## the aqueous equilibrium [SiF5(OH)]²⁻ + HF ⇌ [SiF6]²⁻ + H2O
r2SCAN-D4/SMD//B3LYP-D4 with 12 explicit outer waters results
remark: not checked against measurements, and ωB97M-V/SMD's mean absolute error on binding constants is 1.8 log units
log10 of the equilibrium constant at 25 °C: 3.6

## fourth intermediate in the aqueous cleavage of the Si-N bond of SiH2(NH2)-NHSiH3 (a cluster model of hydrogen-rich nitride or polysilazane) by water (helped by H3PO4), 3 further explicit waters, etchant at 1 mol/L, associative path; at this point: adduct
ωB97M-V/SMD//B3LYP-D4 results
Si-N Wiberg bond order (bond to the leaving group): 0.44
intrinsic atomic orbital charge on the central Si: 1.24 e
intrinsic atomic orbital charge on the leaving N: -0.93 e

## In2O3 (Ia-3) with Si on 3.12% of the In sites (9.5×10²⁰ cm⁻³), periodic array of neutral dopants, site beside 6 O, at the undoped r2SCAN lattice, site symmetry -3, no spin-orbit coupling
TASK on r2SCAN geometries results
remark: the same calculation in HSE06 missed its lab check; another form is close in energy, and other methods may prefer it
computed change in the band gap (undoped host with as many electrons in jellium): -0.053 eV
rise of the absorption edge (undoped host with as many electrons in jellium): 1.084 eV
optical effective mass (undoped host with as many electrons in jellium): 0.395 m_e
unscreened plasma energy (undoped host with as many electrons in jellium): 1.83 eV

## wurtzite Al$_{0.67}$Sc$_{0.33}$N(0001) capacitor with short-circuited Al(111) electrodes, 8 cation planes thick, ordered alloy with zigzag chains of the rarer cation, fcc Al strained to fit the film, abrupt single-domain model, with 1/3 O added for each outermost cation at its top interface, at the top electrode
PBEsol with a finer k-mesh on r2SCAN+rVV10 geometries results
remark: the same calculation in r2SCAN+rVV10 missed its lab check; an electrode reconstructed; includes any change in the interface's bonding
change in the electron barrier on polarization switching (pointing away from the electrode minus toward it): 0.95 eV